* ordered W<sub>0.5</sub>Mo<sub>0.5</sub>N [P3m1, no. 156], point defect Cl<sub>N</sub> (site 3 of 4), 1 in 16: DFT (r2SCAN) average DOS within approximately ±0.4 eV of the Fermi level 0.416 states/eV per atom
* fcc Co, point defect Cu<sub>Co</sub>, 1 in 27: RPBE average DOS within approximately ±0.4 eV of the Fermi level 1.098 states/eV per atom, spin polarization near the Fermi level -69.11 %, total spin moment m<sub>s</sub> of the cell 42.27 Bohr magnetons, highest spin magnetic moment among all atomic sites 1.680 Bohr magnetons
* TaMoS<sub>4</sub> [P-6m2, no. 187], under +1% of biaxial strain in the (0001) plane: PBE+D3(BJ) average DOS within approximately ±0.4 eV of the Fermi level 0.334 states/eV per atom
* Hf3MoN4 [Pmn21], Nb substituting for Hf (site 1 of 3), 16.7% Nb: r2SCAN+D3(BJ)-ATM average DOS within approximately ±0.4 eV of the Fermi level 0.339 states/eV per atom
* TaNb2WO8 [P-1]: optB88-vdW average DOS within approximately ±0.4 eV of the Fermi level 0.449 states/eV per atom
* cubic perovskite BaMoO<sub>3</sub>, point defect N<sub>O</sub>, 8.33% N: DFT (r2SCAN) average DOS within approximately ±0.4 eV of the Fermi level 0.349 states/eV per atom
* ordered Hf<sub>0.5</sub>Zr<sub>0.5</sub>N [P-6m2, no. 187], neutral point defect V<sub>N</sub>, 36-atom cell: DFT (PBE) average DOS within approximately ±0.4 eV of the Fermi level 0.285 states/eV per atom
* GeSi9C4 [Cm], neutral Si vacancy (site 5 of 9), 42-atom cell: GFN1-xTB (tight binding) average DOS within approximately ±0.4 eV of the Fermi level 0.178 states/eV per atom
* HfNbW2C3 [R3m, #160], Ti_Nb, 1 in every 4 substituted: DFT (r2SCAN) average DOS within approximately ±0.4 eV of the Fermi level 0.258 states/eV per atom
* In2AlP3 [P-3m1]: DFT (PBEsol) average DOS within approximately ±0.4 eV of the Fermi level 0.407 states/eV per atom
* SrCuP [P6<sub>3</sub>/mmc, no. 194]: revPBE average DOS within approximately ±0.4 eV of the Fermi level 0.122 states/eV per atom
* krutaite (CuSe<sub>2</sub>): rVV10 average DOS within approximately ±0.4 eV of the Fermi level 0.564 states/eV per atom